Simulation summary

Task: estimate the r²SCAN result for SrPdCuGa2 (P4/nmm).
Answer: electrons per atom (filled shells, Ga 4p) 2.5 and band centre from the Fermi level (filled shells, Ga 4p) -2.54 eV

Q: What does r2SCAN+rVV10 give for FeMnNiSe$_3$ (P2$_1$/m, #11)?
A: The electrons per atom (filled shells, Se 4p) is 4.6 and the band centre from the Fermi level (filled shells, Se 4p) is -3.55 eV.

Q: What does r²SCAN give for AlPtAu$_2$ (P4mm, #99)?
A: The electrons per atom (filled shells, Au 5d) is 9.7, the band centre from the Fermi level (filled shells, Au 5d) is -4.75 eV, the electrons per atom (filled shells, Pt 5d) is 9.1, the band centre from the Fermi level (filled shells, Pt 5d) is -3.80 eV, the electrons per atom (filled shells, Al 3p) is 2.3 and the band centre from the Fermi level (filled shells, Al 3p) is -5.19 eV.

Q: What does r²SCAN give for LaInGe2 (P42mc)?
A: The electrons per atom (filled shells, La 5d) is 2.2, the band centre from the Fermi level (filled shells, La 5d) is -2.60 eV, the electrons per atom (filled shells, La 4f) is 0.2, the band centre from the Fermi level (filled shells, La 4f) is -1.56 eV, the electrons per atom (filled shells, In 5s) is 1.2 and the band centre from the Fermi level (filled shells, In 5s) is -5.01 eV.

Task: estimate the r2SCAN+rVV10 result for CdK$_2$Br$_3$Cl (Immm, #71).
Answer: electrons per atom (filled shells, K 3p) 6.0, band centre from the valence band top (filled shells, K 3p) -12.10 eV, electrons per atom (filled shells, Cd 4d) 10, band centre from the valence band top (filled shells, Cd 4d) -7.01 eV, electrons per atom (filled shells, Br 4p) 5.7 and band centre from the valence band top (filled shells, Br 4p) -0.94 eV

Q: What does r2SCAN+U give for Sr$_2$CoSe$_2$O$_6$Cl$_2$ (P2$_1$/c, #14)?
A: The electrons per atom (filled shells, Co 3d) is 7.2, the band centre from the valence band top (filled shells, Co 3d) is -2.35 eV, the electrons per atom (filled shells, Se 4p) is 2.1, the band centre from the valence band top (filled shells, Se 4p) is -5.05 eV, the electrons per atom (filled shells, Cl 3p) is 5.7 and the band centre from the valence band top (filled shells, Cl 3p) is -1.60 eV.

Q: What does r²SCAN give for AuNi$_4$Lu (F$\bar{4}$3m, #216)?
A: The electrons per atom (filled shells, Lu 5d) is 2.6, the band centre from the Fermi level (filled shells, Lu 5d) is -2.90 eV, the electrons per atom (filled shells, Lu 4f) is 14, the band centre from the Fermi level (filled shells, Lu 4f) is -4.00 eV, the electrons per atom (filled shells, Ni 3d) is 8.9 and the band centre from the Fermi level (filled shells, Ni 3d) is -1.65 eV.

Task: estimate the r²SCAN result for Ni$_2$CaGeSi (I4mm, #107).
Answer: electrons per atom (filled shells, Ni 3d) 8.9, band centre from the Fermi level (filled shells, Ni 3d) -2.24 eV, electrons per atom (filled shells, Ge 4s) 1.5, band centre from the Fermi level (filled shells, Ge 4s) -9.14 eV, electrons per atom (filled shells, Ge 4p) 3.4 and band centre from the Fermi level (filled shells, Ge 4p) -3.33 eV

Q: What does r²SCAN give for PtPd$_2$LaP (P4/nmm, #129)?
A: The electrons per atom (filled shells, La 5d) is 1.9, the band centre from the Fermi level (filled shells, La 5d) is -3.48 eV, the electrons per atom (filled shells, La 4f) is 0.2, the band centre from the Fermi level (filled shells, La 4f) is -2.56 eV, the electrons per atom (filled shells, Pd 4d) is 9.2 and the band centre from the Fermi level (filled shells, Pd 4d) is -3.28 eV.

Task: estimate the r²SCAN result for Au$_2$PtCa$_4$ (R$\bar{3}$m, #166).
Answer: electrons per atom (filled shells, Pt 5d) 9.5, band centre from the Fermi level (filled shells, Pt 5d) -2.86 eV, electrons per atom (filled shells, Au 5d) 9.9 and band centre from the Fermi level (filled shells, Au 5d) -4.97 eV

Q: What does r²SCAN give for La3Mg4 (I4/mmm)?
A: The electrons per atom (filled shells, La 5d) is 2.7, the band centre from the Fermi level (filled shells, La 5d) is -0.98 eV, the electrons per atom (filled shells, La 4f) is 0.1 and the band centre from the Fermi level (filled shells, La 4f) is -0.57 eV.

Task: estimate the r2SCAN+rVV10 result for C$_{20}$H$_{14}$CdO$_{10}$ (P$\bar{1}$, #2).
Answer: electrons per atom (filled shells, Cd 4d) 10, band centre from the valence band top (filled shells, Cd 4d) -6.00 eV, electrons per atom (filled shells, H 1s) 0.6, band centre from the valence band top (filled shells, H 1s) -5.81 eV, electrons per atom (filled shells, C 2p) 2.6 and band centre from the valence band top (filled shells, C 2p) -4.93 eV

Task: estimate the r²SCAN result for tetragonal BaTiO3 (P4mm).
Answer: electrons per atom (filled shells, Ba 5p) 5.9, band centre from the valence band top (filled shells, Ba 5p) -10.25 eV, electrons per atom (filled shells, Ti 3d) 2.0, band centre from the valence band top (filled shells, Ti 3d) -3.06 eV, electrons per atom (filled shells, O 2p) 5.1 and band centre from the valence band top (filled shells, O 2p) -2.18 eV

Task: estimate the r²SCAN result for Ga$_4$Pd$_3$La$_2$Si (P$\bar{4}$m2, #115).
Answer: electrons per atom (filled shells, La 5d) 2.0, band centre from the Fermi level (filled shells, La 5d) -2.43 eV, electrons per atom (filled shells, La 4f) 0.2, band centre from the Fermi level (filled shells, La 4f) -1.79 eV, electrons per atom (filled shells, Pd 4d) 9.2 and band centre from the Fermi level (filled shells, Pd 4d) -3.44 eV

Task: estimate the r2SCAN+rVV10 result for ZrSe$_2$ (P$\bar{6}$m2, #187).
Answer: electrons per atom (filled shells, Zr 4d) 2.7, electrons per atom (filled shells, Se 4p) 4.5 and band centre from the valence band top (filled shells, Se 4p) -2.56 eV

Task: estimate the r²SCAN result for Na2SO4 (Pnma).
Answer: electrons per atom (filled shells, S 3p) 1.2, band centre from the valence band top (filled shells, S 3p) -5.89 eV, electrons per atom (filled shells, O 2p) 5.0 and band centre from the valence band top (filled shells, O 2p) -2.55 eV

Task: estimate the r²SCAN result for AlGa$_2$CuCa (I$\bar{4}$m2, #119).
Answer: electrons per atom (filled shells, Al 3p) 2.3 and band centre from the Fermi level (filled shells, Al 3p) -3.53 eV

Q: What does r²SCAN give for InRu$_2$Sc$_8$ (Imm2, #44)?
A: The electrons per atom (filled shells, In 5p) is 3.0 and the band centre from the Fermi level (filled shells, In 5p) is -2.13 eV.

Q: What does r²SCAN give for BaAu2Ge2 (I4/mmm)?
A: The electrons per atom (filled shells, Ba 5p) is 6.0, the band centre from the Fermi level (filled shells, Ba 5p) is -13.47 eV, the electrons per atom (filled shells, Au 5d) is 9.6, the band centre from the Fermi level (filled shells, Au 5d) is -4.92 eV, the electrons per atom (filled shells, Ge 4s) is 1.7 and the band centre from the Fermi level (filled shells, Ge 4s) is -8.17 eV.

Task: estimate the r²SCAN result for LaCu10Ag (Pmmm).
Answer: electrons per atom (filled shells, La 5d) 2.5, band centre from the Fermi level (filled shells, La 5d) -3.02 eV, electrons per atom (filled shells, La 4f) 0.2, band centre from the Fermi level (filled shells, La 4f) -2.42 eV, electrons per atom (filled shells, Cu 3d) 9.8 and band centre from the Fermi level (filled shells, Cu 3d) -3.12 eV

Q: What does r²SCAN give for Co$_2$Ba$_2$As$_2$N (P$\bar{1}$, #2)?
A: The electrons per atom (filled shells, As 4p) is 4.2, the band centre from the Fermi level (filled shells, As 4p) is -2.95 eV, the electrons per atom (filled shells, N 2p) is 4.3 and the band centre from the Fermi level (filled shells, N 2p) is -4.25 eV.

Task: estimate the r²SCAN result for Pt$_3$MgBa$_2$Ge$_4$ (P$\bar{4}$m2, #115).
Answer: electrons per atom (filled shells, Ba 5p) 6.0, band centre from the Fermi level (filled shells, Ba 5p) -13.06 eV, electrons per atom (filled shells, Pt 5d) 9.1, band centre from the Fermi level (filled shells, Pt 5d) -3.36 eV, electrons per atom (filled shells, Ge 4s) 1.6 and band centre from the Fermi level (filled shells, Ge 4s) -8.47 eV

Q: What does r2SCAN+rVV10 give for Ag$_3$LaSe$_3$ (R$\bar{3}$, #148)?
A: The electrons per atom (filled shells, Ag 4d) is 9.8, the band centre from the valence band top (filled shells, Ag 4d) is -3.62 eV, the electrons per atom (filled shells, La 5d) is 1.9, the electrons per atom (filled shells, La 4f) is 0.2, the band centre from the valence band top (filled shells, La 4f) is -1.16 eV and the electrons per atom (filled shells, Se 4p) is 4.8.

Q: What does r2SCAN+U give for VNaCl$_3$ (C2/c, #15)?
A: The electrons per atom (filled shells, V 3d) is 3.6, the band centre from the valence band top (filled shells, V 3d) is -0.83 eV, the electrons per atom (filled shells, Cl 3p) is 5.6 and the band centre from the valence band top (filled shells, Cl 3p) is -3.60 eV.